A sheet of B2O3 (R-3c) (2 layers) was studied in r2SCAN+rVV10, where its electron affinity equals 1.70 eV.